Calculated properties

Co2MnGe(110) on top of ZrMo2O8(001)
functional: r2SCAN+rVV10
remark: this method failed a lab check: work of separation
work of separation: 1.23 J/m²

Ca2GeO4(100) on top of BeO(10-10)
functional: r2SCAN+rVV10
work of separation: 0.824 J/m²
shortest distance across: 1.68 Å
interface dipole: -1.85 eV

La2O2Te(101) on top of Ba4As2O(101)
functional: r2SCAN+rVV10
work of separation: 1.04 J/m²
shortest distance across: 2.23 Å
interface dipole: 0.0988 eV

RuAl(110) on top of Rb2O(111)
functional: r2SCAN+rVV10
remark: this method failed a lab check: work of separation
work of separation: 0.598 J/m²

VB(010) on top of ZrSi2(021)
functional: r2SCAN+rVV10
work of separation: 4.35 J/m²
shortest distance across: 2.12 Å
contact potential: -1.04 eV

ThIr5(10-10) on top of SrBi2Ta2O9(110)
functional: r2SCAN+rVV10
remark: this method failed a lab check: work of separation
work of separation: 2.33 J/m²

Cu(111) on top of HgF2(111)
functional: r2SCAN+rVV10
remark: this method failed a lab check: work of separation
work of separation: 1.81 J/m²

Hf2Si(101) on top of Cu3Au(100)
functional: r2SCAN+rVV10
work of separation: 3.64 J/m²
shortest distance across: 2.35 Å
contact potential: -1.07 eV

LaMg(100) on top of Na2O(111)
functional: r2SCAN+rVV10
remark: this method failed a lab check: work of separation
work of separation: 0.920 J/m²

I4/mmm In(001) on Fm-3m PtSn2(111), fit 2
functional: r2SCAN+rVV10
work of separation: 1.07 J/m²
shortest distance across: 2.88 Å
contact potential: -0.196 eV

RbLuO2(10-14) on top of La2SiO5(100)
functional: r2SCAN+rVV10
work of separation: 1.28 J/m²
shortest distance across: 2.42 Å
interface dipole: -0.679 eV

Fm-3m RbBr(100) on Pnma MoO3(100)
functional: r2SCAN+rVV10
work of separation: 0.151 J/m²
shortest distance across: 3.01 Å
interface dipole: -0.576 eV